Computed values

CsGeI3 [R3m], compare: elements
functional: RPBE
DFT-RPBE band gap energy Eg: 2.23 eV
experiment: band gap 1.53 eV

D022 VAl3 [I4/mmm]
functional: DFT (PBE)
bulk modulus B: 121 GPa

lithium aluminum oxide (LiAlO2) [P63mc]
functional: an optimally tuned hybrid (PBE-based)
offset of the lowest direct gap above the band gap, calculated with the optimally tuned hybrid: 0.00 eV
SR exact-exchange weight from optimal tuning: 36.1 %
spread Ω of the Wannier function used in the optimal tuning: 0.85 Å²

NaGa2 [Imma]
functional: DFT (r2SCAN)
ΔEf: -0.20 eV/atom

copper iridium sulfide (CuIrS3) [Cmc21]
functional: hybrid DFT (HSE06)
calculated minimum direct energy gap: 1.69 eV

zirconium nickel zinc boride (Zr2NiZnB2) [Amm2]
functional: DFT (r2SCAN)
bulk modulus B: 171 GPa

lanthanum platinum boride (LaPt3B2) [P6/mmm]
functional: DFT (r2SCAN)
ΔEf: -0.59 eV/atom

LaSbAs [C2/m]
functional: r²SCAN+rVV10
mass per unit volume: 6.88 g/cc
signed distance to the hull of all other phases (positive above): 44 meV atom⁻¹
E_coh: 4.54 eV/atom
D(EF): 0.30 per eV per atom

NaH2PO4 [Fdd2]
functional: r²SCAN+rVV10
calculated bandgap: 6.43 eV

intermetallic Nb3Ga2 [P4/mbm]
functional: DFT (PBE)
mass per unit volume: 8.19 g/cc
signed distance to the hull of all other phases (positive above): -22 meV atom⁻¹
E_coh: 5.61 eV/atom
D(EF): 0.40 per eV per atom

copper gold sulfide (CuAu3S2) [P-1]
functional: DFT (r2SCAN)
V/N: 22.5 Å^3/atom

cesium silver phosphide (Cs3Ag3P2) [Cmcm]
functional: DFT (r2SCAN)
ΔEf: -0.39 eV/atom